Calculated properties

orthorhombic WMoIrPt in No. 47 was studied in TM, where its formation energy equals -0.3 eV atom⁻¹.